First-principles data

AgGaGeSe₄ in I4̄
functional: DFT (r2SCAN)
electronic permittivity: 7.56
lowest optical vibration at Γ: 49 cm⁻¹
highest vibration at Γ, with the longitudinal shift: 286 cm⁻¹

Mo3Pt in P21/m
functional: time-dependent r2SCAN
main peak of electron energy loss by TDDFT: 26.0 eV

Na₄SrSb₂ in R3̄m, start: r²SCAN
functional: G₀W₀@r2SCAN
least direct gap by G0W0 from r2SCAN: 1.79 eV
excess of the least direct gap over the band gap by G0W0 from r2SCAN: 0.02 eV

La5Mg2Be4Si6 in P-4m2
functional: a learned potential, on a structure that the potential relaxed and DFT didn't
volume by a learned potential, on a structure that it relaxed and DFT didn't: 20.35 Å³ per atom
formation energy by a learned potential, on a structure that it relaxed and DFT didn't: -0.565 eV per atom
energy above rivals by a learned potential, on a structure that it relaxed and DFT didn't: 40 meV per atom

Nb₆Cu₄Ga₃ in C2/m
functional: DFT (r2SCAN)
root-mean-square Fermi velocity: 2.76 10⁵ m/s

Ti₂Be₂AlGe in P6̄m2
functional: DFT (r2SCAN)
density: 4.46 g/cm³
energy above competing phases: 99 meV/atom
cohesive energy: 4.45 eV/atom
states at Fermi level: 0.32 per eV per atom

P-aurous bromide
functional: HSE06+D3
net moment: 0.00 μB per atom

Ba₂NF in R3̄m
functional: hybrid DFT (HSE06)
calculated least direct gap: 1.91 eV